First-principles data

| Formula | Space group | System | Theory | Remark | Result |
|---|---|---|---|---|---|
| monoclinic HfO2 | P21/c | C on O's site next to S on O's site, charge +4, at a 3-fold site of O, C1 symmetry, local vibrational mode: the highest of 3, mainly a stretch of O-C | RPBE at r2SCAN's lattice | its lab check passed, but had no case like this | harmonic wavenumber 1290 cm-1 |
| alpha-quartz SiO<sub>2</sub> | #154 | complex of a substitutional C impurity at the Si site and an O monovacancy, charge +2, C1 symmetry, local vibrational mode: the 2nd highest of 2 found about its light atoms | RPBE at r2SCAN's lattice | its lab check passed, but had no case like this; further local modes may be missing | harmonic wavenumber 1438 cm-1 |
| In1 P1 | - | complex of a substitutional Be impurity at the In site and the H interstitial, charge 0, C3v symmetry, local vibrational mode: the 3rd highest of 7 found about its light atoms, a bend or wag of H across its bond to P, 2-fold degenerate | RPBE at r2SCAN's lattice | further local modes may be missing | harmonic wavenumber (64-site cell, one k-point) 489 cm-1 |
| gaseous Ni(OH) | - | name: hydroxonickel | ωB97X-D3(BJ) | - | harmonic wavenumber (mode 1 of 3 in ascending order) 636 cm-1; harmonic wavenumber (mode 2 of 3 in ascending order) 739 cm-1; harmonic wavenumber (mode 3 of 3 in ascending order) 3862 cm-1 |